Task: estimate the r²SCAN+D3(BJ) result for the (10-10) face of Pd2Sc3Zn3 (#189) (slab thickness = 6.0 Å).
Answer: work function φ 3.5 eV

Task: estimate the r²SCAN+D3(BJ)-ATM result for the (10-11) surface of MgPd3Au3 (P63/m) (7.6 Å film).
Answer: work function φ 4.5 eV

Task: estimate the DFT (r2SCAN) result for the (010) face of AlCa2Zn3 (#8) (slab thickness = 6.7 Å).
Answer: work function φ 3.7 eV

Q: What does DFT (PBEsol) give for a N atom occupying a S lattice site (site 2 of 3) in a sheet of ordered SnS1.2Se0.8 (sublattice concentration 1/12) (remark: doubtful: the cell isn't fully relaxed)?
A: The work function φ is 6.1 eV.

Task: estimate the rVV10 result for a sheet of TaTe3 (P21/m) (1 layer).
Answer: work function φ 4.6 eV

Q: What does r²SCAN+rVV10 give for the (101) face of CoHf5Ru4 (#123) (slab thickness = 9.4 Å)?
A: The work function φ is 3.7 eV.

Task: estimate the DFT (LDA) result for a (10-10)-cut slab of Hf6Sn2Zn (approximately 13 Å thick, indexed in the ordered unit cell, with Pb on the outermost Sn sites).
Answer: work function φ 4.3 eV

Q: What does BLYP give for the (110) face of NbPd (#123) (slab thickness = 7.9 Å)?
A: The work function φ is 3.9 eV.